First-principles data

[HISS] normal Si-Si bond near the interface between Si(001) and SiO2, d = 0.2 Å from interface 2 into a-SiO2, first shell 1 O / 3 Si (remark: one site in one model; shallow levels aren't counted): most stable charge state over the full Si bandgap = 0.00 e